DFT results

GaIn2O6Y in P-6m2 by GGA-PBEsol => frequency of the lowest Γ-point optical mode (negative values denote imaginary frequencies) -54.81 cm⁻¹, one-third of the trace of the high-frequency dielectric tensor 4.741, mean long-wavelength refractive index 2.177
Ge4Ni2TaTi in P4mm, at 10 GPa by PET-OMat-S (machine-learned potential) => cell volume per atom 13.9 A^3/atom
LaIrAl in P-62m by SevenNet-0 (machine-learned potential) => GH 20.90 GPa, Young's modulus (Voigt–Reuss–Hill average) 58.88 GPa, second-order elastic constant C11 124.6 GPa, second-order elastic constant C12 85.85 GPa, second-order elastic constant C13 102.1 GPa, second-order elastic constant C33 159.3 GPa
wurtzite cadmium sulphide, +1% biaxial strain in the (11-20) plane by GGA-PBEsol => strain-induced change in total energy 1.229 meV/atom, ⟨σ∥⟩ (tension positive) 0.816 GPa
CsNO2 (cesium nitrite) in Imm2 by r2SCAN meta-GGA => cell volume per atom 25.4 A^3/atom
Ca2SSe in R-3m, -0.75% biaxial strain in the (0001) plane by OFR2 => cell volume per atom 23.6 A^3/atom
C3In2N6 in C2/m, +3% uniaxial strain along [100], other dimensions held by B3LYP => theoretical minimum vertical band gap 3.024 eV
AsIr2SbSe2 in P2_1 by r2SCAN meta-GGA => mean Sb–neighbor distance (4 nearest neighbors) 2.579 angstrom, mean As–neighbor distance (4 nearest neighbors) 2.496 angstrom
PtRh in Pmmn by DFT-LDA => electronic density of states near the Fermi level (within about 0.2 eV) 1.596 states/eV per atom, mean magnitude of the group velocity on the Fermi surface 3.479 10⁵ m/s
Al3AsGaSb3 in Pmm2 by r²SCANh => theoretical minimum vertical band gap 1.381 eV
Li2NaO4Ta in C2/m by BLYP => cell volume per atom 11.9 A^3/atom
NiSi2 in Fm-3m, +1% uniaxial strain along [110] by MACE-MPA-0 (machine-learned potential) => strain-induced change in total energy 0.580 meV/atom, uniaxial stress (tension positive) 1.380 GPa
Al2Mg2S3Te2 in P-3m1, at 4.5 GPa by r²SCAN+D4 => theoretical bandgap energy 2.38 eV
La4N2Te3 in C2/c by HSE06 hybrid DFT => theoretical density 6.168 g/cm3, ⟨dNN⟩ 2.652 angstrom, unit-cell parameter a 14.08 angstrom, b lattice parameter 10.74 angstrom, cell length c 6.892 angstrom, β (conventional cell) 92.16 degrees
MgP2O6 (magnesium metaphosphate) in C2/m by DFT-LDA => theoretical bandgap energy 4.92 eV
C2CuHf4S in P-6m2 by MACE-MPA-0 (machine-learned potential) => frequency of the lowest Γ-point optical mode (negative values denote imaginary frequencies) 42.46 cm⁻¹